Computed values

[PBEsol on r2SCAN geometries] amorphous TiN with one Ti atom replaced by Zr, averaged over sites (remark: not checked against measurements; a learned potential made the glass; sites were chosen for an easy hop of the host's atom): vacancy binding energy, Eb, with a neighbouring Ti vacancy (positive if attractive) = 0.14 eV, migration barrier into a neighboring Ti vacancy = 1.61 eV, vacancy-mechanism activation energy referenced to Ti self-diffusion, ΔEm − Eb with Eb positive for attraction = 0.04 eV
[PBEsol on r2SCAN geometries] amorphous Ti₄₂C₁₇N₄₁ with one Ti atom replaced by Ag, averaged over sites (remark: not checked against measurements; a learned potential made the glass; some hops differ from the host atom's; only 2 sites gave a value; sites were chosen for an easy hop of the host's atom): vacancy binding energy, Eb, with a neighbouring Ti vacancy (positive if attractive) = 0.70 eV
[r2SCAN meta-GGA] amorphous Ti₃₅Al₁₅N₅₀ with one Ti atom replaced by Ir, averaged over sites (remark: not checked against measurements; a learned potential made the glass; some hops don't start from their lowest state; some hops differ from the host atom's; sites were chosen for an easy hop of the host's atom): vacancy binding energy, Eb, with a neighbouring Ti vacancy (positive if attractive) = 0.09 eV, vacancy-mechanism activation energy referenced to Ti self-diffusion, ΔEm − Eb with Eb positive for attraction = -0.03 eV
[r2SCAN meta-GGA] amorphous TiN with one Ti atom replaced by Rh, averaged over sites (remark: not checked against measurements; a learned potential made the glass; sites were chosen for an easy hop of the host's atom): vacancy binding energy, Eb, with a neighbouring Ti vacancy (positive if attractive) = -0.30 eV, migration barrier into a neighboring Ti vacancy = 0.62 eV, vacancy-mechanism activation energy referenced to Ti self-diffusion, ΔEm − Eb with Eb positive for attraction = -0.55 eV
[PBEsol on r2SCAN geometries] Zn on Ti's site in amorphous TiN, mean over sites (remark: not checked against measurements; a learned potential made the glass; some hops differ from the host atom's; sites were chosen for an easy hop of the host's atom): vacancy binding energy, Eb, with a neighbouring Ti vacancy (positive if attractive) = 0.07 eV